{"formula": "Ni4RhPt4", "sg": "I4/mmm", "xc": "r2SCAN meta-GGA", "unscreened plasma energy of free electrons [eV]": 5.69, "plasmonic quality −ε1/ε2 at 633 nm": 0.59, "sunlight absorbed by an opaque piece [%]": 26, "daylight through a 10 nm film [%]": 17, "width of hyperbolic range [eV]": 0.00, "mean interband ε2 from 800 to 2500 nm": 58}